Task: estimate the HSE06 ΔSCF on r²SCAN+rVV10 geometries result for a surface Al atom (bonded to 3 N, and to Cl of the adsorbate; level with the adsorbate-free surface's top heavy atom) beside reacted AlMe2Cl (split into CH3AlCl (on Al and N) and CH3 (on Al)) on bare AlN(10-10) surface (θ = 1.08 nm⁻²) (remark: its lab check passed, but had no case like this; other products may be lower).
Answer: XPS chemical shift of Al 2p3/2 from the substrate component 0.69 eV

Task: estimate the r²SCAN ΔSCF on r²SCAN+rVV10 geometries result for a surface Al atom (bonded to 4 O, and to N of the adsorbate; 1.5 Å below the adsorbate-free surface's top heavy atom) beside intact adsorbed NH on amorphous Al2O3 with 7.2 OH per nm² (coverage 0.90 per nm²) (remark: one small patch, and a learned potential made the glass; the surface is metastable, as it has a lower form; at best metastable, as a reacted form is lower; a bond of the surface opens).
Answer: XPS chemical shift of Al 2p3/2 from the substrate component 0.74 eV, initial-state part of BE(Al 2p3/2) − BE(substrate Al 2p3/2) 0.36 eV and Al 2p3/2 XPS shift due to final-state effects, measured from the substrate's own peak 0.38 eV

Task: estimate the r²SCAN ΔSCF on r²SCAN+rVV10 geometries result for a surface Al atom (bonded to 6 Ru and 3 Al, and to O of the adsorbate; level with the adsorbate-free surface's top heavy atom; one of 2 alike) beside reacted SiMe3(OMe) (split into C3H9OSi (on Al and Ru) and CH3 (on Al and Ru)) on bare RuAl(110) surface (θ = 1.00 nm⁻²) (remark: its lab check passed, but had no case like this; other products may be lower).
Answer: XPS chemical shift of Al 2p3/2 from the substrate component 0.62 eV, initial-state part of BE(Al 2p3/2) − BE(substrate Al 2p3/2) 0.73 eV and Al 2p3/2 XPS shift due to final-state effects, measured from the substrate's own peak -0.11 eV

Task: estimate the r²SCAN ΔSCF on r²SCAN+rVV10 geometries result for a surface Al atom (bonded to 6 Ni and 2 Al, and to O of the adsorbate; 0.2 Å above the adsorbate-free surface's top heavy atom) beside intact adsorbed EtCOOH on bare NiAl(110) surface (θ = 1.08 nm⁻²) (remark: its lab check passed, but had no case like this).
Answer: XPS chemical shift of Al 2p3/2 from the substrate component 0.50 eV, initial-state part of BE(Al 2p3/2) − BE(substrate Al 2p3/2) 0.56 eV and Al 2p3/2 XPS shift due to final-state effects, measured from the substrate's own peak -0.06 eV